Computed values

Within RPBE ΔSCF on r²SCAN+rVV10 geometries, a C atom (bonded to 3 H and C) of intact adsorbed EtI on bare TiN(100) surface (coverage = 0.86/nm2) (remark: its lab check passed, but had no case like this) is found to have a core-level C 1s binding energy (from the Fermi level, calibrated to one measured line) of 286.16 eV.